Calculations on a sheet of HfTaSnSe6 [Cm] (1 layer) with PET-OMAD-S (machine-learned potential) (remark: doubtful: it includes the strain energy of another functional's geometry) yield a heat of formation of -0.8 eV atom⁻¹.

With HSE03, we obtain for Mo3N2 (10-11) [#167] (8.3 Å film) a computed band gap of 0.0 eV.